In experiments on NbS2 (phase not stated), the formation enthalpy is -356 kJ/mol (298.15 K). With PBE, we obtain for NbS₂ (R3m) an E_form of -1.1 eV atom⁻¹. With r²SCAN, we obtain for YTl₂NaF₆ (Fm-3m) an E_form of -3.1 eV atom⁻¹. With r²SCAN+rVV10, we obtain for Zr₃Hg₂Te₈ (R-3m) an E_form of -0.7 eV atom⁻¹. Calculations on the HfN gate on 2.2 nm HfO₂ with a 0.7 nm SiO₂ interfacial layer and 3 C in the oxygen plane with PBEsol yield a separation work of 9.24 J m-2. Calculations on Al₁₀Ho₃RbC₁₀ (P2₁/m) with r²SCAN yield an average volume per atom of 13 Å^3/atom. Calculations on the (001) Ru₂KAs₂ surface (I4/mmm) with r²SCAN+rVV10 yield a γ_surf of 0.5 J m-2. Calculations on TiTeSe (C2/m) with r²SCAN+D4 yield a magnetization M of 0.0 Bohr magnetons per atom. With r²SCAN, we obtain for AlTlO₂ (R32) a crystallographic density Dx of 7.36 g/cm³, an energy relative to competing phases of -13 meV atom⁻¹ and a crystal binding energy relative to isolated atoms of 5.17 eV atom⁻¹. Calculations on NiPrAs₂ (Cmme) with r²SCAN yield an E_form of -1.0 eV atom⁻¹. With VASP (PBE), we obtain for 3C-SiC (20 µm thick, doping 4e15 cm⁻³) a V_(BR) of 739 V, a peak electric field at breakdown of 1.02 MV/cm and a field at which an electron creates 10⁴ electron–hole pairs per centimetre travelled of 1.08 MV/cm. With r²SCAN+rVV10, we obtain for Pb2InBr5 (I4/mcm) an E_form of -1.0 eV atom⁻¹. Calculations on ScCoCa₃O₆ (R-3c) with r²SCAN+U yield an E_form of -3.0 eV atom⁻¹. Calculations on the Σ5(310) grain boundary in aluminum with segregated boron with our DFT code (PBE) yield a γGB of 0.040 J m-2, a separation work of 1.77 J m-2, an E_seg of the least bound solute of -0.720 eV and a grain boundary expansion of 0.693 Å. Calculations on CdTlNaF₆ (Imm2) with r²SCAN yield a magnetization M of 0.0 Bohr magnetons per atom. With r²SCAN, we obtain for the (0001) surface of LaNiGe (P-6m2) (no spin) a γ_surf of 1.4 J m-2. Calculations on Ga₂YSr (Pmmn) with PBE yield a magnetization M of 0.0 Bohr magnetons per atom.